First-principles data

orthorhombic LiAl2NbN4 [Pmn2_1] by r²SCAN => total magnetic moment per atom 0.00 μB/atom